compound; symmetry; system; observed; theory; remark; ionisation energy [eV]
Ca₂NH (dicalcium nitride hydride); R3̄m; (112̄0) facet, 3.5 Å thick film; -; HISS; -; 3.31
AlSCl; -; neutral missing Al atom (V_{Al}) in a sheet, supercell of 36 atoms; -; HSEsol; doubtful; 8.83
GaAlSeS; P3̄m1; 2D sheet, thickness of 4 layers; -; HSE06+D3; -; 6.52
CdHgS2; -; (100) film, about 10 Å thick ({110} on the underlying cubic axes), with Se for the outermost S; -; DFT (PBEsol); -; 5.44
Tl₂MnSnCl₆; R3̄; (112̄0) facet, 14.8 Å thick film; -; HSE12; not the ground state; 6.68
K₂CuCoH₆; -; (112̄0)-oriented slab, thickness ≈ 11 Å, indices referred to the ordered cell; -; DFT-LDA; -; 3.21
ZnO (zinc monoxide); Pbca; (001) facet, 8.4 Å thick film; ZnO (P63mc): ionisation energy = 7.82 eV (photothreshold); r2SCAN+D4; -; 6.12
CaYSe₂F; P4/nmm; (100) facet, 4.0 Å thick film; -; DFT (r2SCAN); -; 5.47